First-principles data

Task: estimate the HSE06 result for the (110) CoMn3 surface [Fm-3m, No. 225] (thickness t = 7.9 Å).
Answer: density of states N(E) averaged over approximately EF ± 0.2 eV 0.275 states/eV per atom, DOS spin polarization near EF -4.93 % and largest atomic spin magnetic moment 4.226 Bohr magnetons

Task: estimate the BLYP result for the (110) Au2CuTa surface [P4/mmm, No. 123] (thickness t = 4.1 Å).
Answer: density of states N(E) averaged over approximately EF ± 0.2 eV 0.782 states/eV per atom

Task: estimate the r²SCAN result for a (10-10)-oriented slab of AlLa2Pd6 (around 10 Å in thickness, indices relative to the ordered structure's axes).
Answer: density of states N(E) averaged over approximately EF ± 0.2 eV 0.424 states/eV per atom

Q: What does MS-PBEl give for a (001) film of VW (about 9 Å thick ({110} on the underlying cubic axes))?
A: The density of states N(E) averaged over approximately EF ± 0.2 eV is 0.870 states/eV per atom.